{"compound": "diamond cubic Si", "space_group": "Fd3̄m, cubic", "system": "substitutional tin impurity complexed with a substitutional gallium impurity, charge 0, spin 1/2, about C3v symmetry, nucleus: Si with 4 Si at 2.35 to 2.36 Å, 5.97 Å from the atom with the most spin, mean of 3 alike", "method": "PBEsol on HSE06 geometries", "remark": "probably depends on the cell's size; the isotropic part lacks core polarization", "A_iso(²⁹Si) [MHz]": -6.05, "axial spin-dipolar term b of the ²⁹Si A-tensor (A∥ = a_iso + 2b) [MHz]": -3.48}
{"compound": "3C-SiC", "space_group": "F-43m", "system": "O on C's site next to a vacancy of Si, 3C polytype, charge +1, spin 3/2, about C3v symmetry, nucleus: Si with 4 C at 1.85 to 1.89 Å, 1.85 Å from the atom with the most spin, mean of 3 alike", "method": "r²SCAN on HSE06 geometries", "remark": "a state with opposed spins is lower; not HSE06's ground state; the isotropic part lacks core polarization", "A_iso(²⁹Si) [MHz]": 11.2, "axial spin-dipolar term b of the ²⁹Si A-tensor (A∥ = a_iso + 2b) [MHz]": 0.11}